Calculations on the gas-phase dissociative ionization e⁻ + Ge2H6 → GeH2(GeH3) + H⁺ + 2 e⁻ with r²SCAN-D4//ωB97X-D3(BJ) (remark: not checked against measurements) yield a thermochemical threshold energy at 0 K of 16.97 eV.
Calculations on the reaction VO₂(g) + e⁻ → VO(g) + O⁻(g) with B2GP-PLYP-D3(BJ)//ωB97X-D3(BJ) (remark: not checked against measurements) yield a thermochemical threshold energy at 0 K of 4.38 eV.